DFT results

formula  space group  case  method  result  measured
Ti3Mo2Tc2(02-21) surface  R-3m, No. 166  -  DFT-r2SCAN  work function 3.64 eV  -
tungsten trioxide  P4/nmm, No. 129  -  DFT-r2SCAN  density 6.90 g/cm³; energy above competing phases 10 meV/atom; cohesive energy 6.43 eV/atom  WO3 (P21/c): cohesive energy 2439.8 kJ/mol (standard enthalpy of atomisation at 298 K); WO3 (monoclinic, P21/c): density 7.2 g/cm³
pyrite-type NiSe2  Pa-3  -  DFT-r2SCAN  formation energy -0.33 eV/atom  formation enthalpy -108.78 kJ/mol
Ti2AlC  R-3m, No. 166  V_Al^{×}, Al-rich regime  DFT-r2SCAN  formation energy 2.73 eV  -
Sr3SnNb8O24  P1, No. 1  -  DFT-r2SCAN  density 5.24 g/cm³; energy above competing phases 16 meV/atom; cohesive energy 6.54 eV/atom  -
Be4PoTe3  P-43m, No. 215  -  r²SCAN+rVV10  shear modulus 41 GPa; Young's modulus 99 GPa  -
PrYPt  Pnma, No. 62  -  DFT-PBEsol  volume 25.5 Å³/atom  -
aluminum titanate  C2/c, No. 15  -  DFT-r2SCAN  volume 9.4 Å³/atom  -